## interstitial metal atom, Cd, in a-SiN:H with hydrogen concentration of 20 at.%, q = 0, ensemble mean over amorphous models, lowest-energy site in each
r2SCAN results
remark: this method missed its lab check; the glass is a bond-switching model
d_min(Cd–X), X = any neighbouring atom: 2.39 Å